Calculated properties

Q: What does DFT-r2SCAN give for a sheet of SnGeSe2 (P21/c) (2 layers)?
A: The conduction band minimum below the vacuum level is 3.46 eV.

Task: estimate the DFT-HSE06 result for neutral S on the C site in hexagonal C2InSZr4 (P-6m2, no. 187) (supercell size: 32 atoms, reference: pure elements) (remark: doubtful: it includes the strain energy of another functional's geometry).
Answer: formation energy -0.32 eV

Q: What does BLYP give for the (11-20) hexagonal BaGePd2 surface (P63/mmc, no. 194) (10.9 Å slab) (remark: doubtful)?
A: The DOS within ~0.2 eV of EF is 0.651 states/eV per atom.

Task: estimate the DFT-PBEsol result for Fe6IrPtAl8 (I4/mmm).
Answer: ρ_calc 8.072 g/cm3, nearest-neighbor distance averaged over all atoms 2.483 angstrom, lattice parameter a 5.788 angstrom, c 11.52 angstrom, mean nearest-neighbour (NN) distance of platinum for a coordination number of 8 2.560 angstrom and mean nearest-neighbour (NN) distance of iridium for a coordination number of 8 2.525 angstrom

Q: What does DFT-r2SCAN give for the (10-10) surface of Nb2FeGa3 (P63/mmc) (8.7 Å film) (remark: doubtful)?
A: The net magnetization is 0.29 μ_B/atom.

Task: estimate the SG4 result for Al6As5N (P31m).
Answer: mh* (harmonic average over directions) 0.297 m_0, median of the energy distribution of optical transitions 4.202 eV and AlN–AlAs mixing energy (P63mc endmembers as reference) 85.95 meV per atom

Task: estimate the DFT-r2SCAN result for Ge substituting for Fe in cubic BaFeO3 (Pm-3m) (1 in 7).
Answer: substitution energy E_sub -0.75 eV

Task: estimate the DFT-HSE06 result for the (11-20) trigonal As2NaPb2Rb surface (P3m1, no. 156) (4.3 Å slab).
Answer: computed direct gap Eg,dir 1.411 eV